Calculated properties

Q: What does r2SCAN+rVV10 give for VCrTe₄ (space group P2/m, #10)?
A: The states at Fermi level is 0.23 per eV per atom.

Task: estimate the r2SCAN+rVV10 result for Sc₂Zn₃LiS₆ (space group P3m1, #156).
Answer: formation energy -1.5 eV per atom

Q: What does r2SCAN+U give for CrAu₂PtO₆ (space group Cmcm, #63)?
A: The density is 7.62 g/cm³, the energy above competing phases is 136 meV/atom and the states at Fermi level is 0.14 per eV per atom.

Task: estimate the r2SCAN+rVV10 result for Nb₂Na₃Se₆ (space group P3̄1m, #162).
Answer: formation energy -1.0 eV per atom